DFT results

HSE06 gives MgBeSn₂P₂As₂ (P1) (+3% biaxial strain in (001), no Poisson relaxation) a calculated bandgap energy of 1.32 eV.
HSE06 gives V9Ti2Re (Cmmm) (+3% biaxial strain in the (010) plane) a calculated bandgap energy of 0.00 eV.
HSE06 predicts that Ti₂GeSi₃ (Pmm2) has a calculated bandgap energy of 0.00 eV.
TPSS gives LiAg₂AlF₆ (Fm3̄m) a calculated bandgap energy of 2.19 eV.
evGW@r²SCAN predicts that Si₃GeO₈ (Pmmm) has a calculated bandgap energy of 7.83 eV.
r²SCAN gives Pd₂B (I4/mcm) a calculated bandgap energy of 0.00 eV.
r²SCAN predicts that TiCo₂Pt (P4/mmm) ((001) biaxial strain, ε = -2.25%) (remark: doubtful) has a calculated bandgap energy of 0.00 eV.
HSE06 gives Cd₂Ge₂AsP₃ (C2) (-2% uniaxial strain parallel to [100]) a calculated bandgap energy of 1.37 eV.